Simulation summary

| Formula | Symmetry | Method | ΔEf [eV atom⁻¹] |
|---|---|---|---|
| PbGaF7 | No. 152 | DFT-r2SCAN | -2.39 |
| KAlO(TeO3) | No. 36 | DFT-r2SCAN | -2.12 |
| LiBiO3 | No. 148 | DFT-r2SCAN | -1.29 |
| Cd2Si2SbAs3 | No. 17 | r2SCAN+rVV10 | -0.12 |
| Cu11O12 | P-1 | r2SCAN+U+rVV10 | -0.73 |
| Y17Fe6SbO36 | No. 1 | r2SCANh | -3.26 |
| Bi2Mn(TeO6)(SeO4)2 | No. 163 | r2SCAN+rVV10 | -1.14 |
| K4W3Mo3O20 | No. 4 | r2SCAN+U+rVV10 | -2.15 |
| Na6Ca(SO4)4 | No. 2 | r2SCAN+rVV10 | -2.08 |
| YScO2(O2) | No. 8 | DFT-r2SCAN | -3.16 |
| Li3SF | No. 221 | DFT-r2SCAN | -2.09 |
| TiAlB4 | No. 191 | DFT-r2SCAN | -0.52 |
| HfMoB4 | No. 71 | DFT-r2SCAN | -0.69 |
| 1T-RhTe2 | No. 164 | r2SCAN+rVV10 | -0.44 |
| CsNb6W3Si18N36 | P-6m2 | DFT-r2SCAN | -1.15 |
| Mg3WO6 | No. 205 | DFT-r2SCAN | -2.71 |
| Cs3In2AlTe6 | I4/mcm | r2SCAN+rVV10 | -0.94 |
| CsInW2O8 | P-3m1 | DFT-r2SCAN | -2.26 |
| CaMg15Ge16AsN31 | P1 | DFT-r2SCAN | -0.67 |
| Mn2Ni3Ga | No. 12 | DFT-r2SCAN | -0.34 |
| Ni3VW2O12 | No. 13 | DFT-r2SCAN | -1.93 |
| Cs2In2SiSe6 | No. 140 | DFT-HSE06 | -0.95 |
| Ba2GaSbO6 | No. 225 | DFT-HSE06 | -2.23 |
| Hf3TaNi4InSn3 | P-4m2 | DFT-r2SCAN | -0.54 |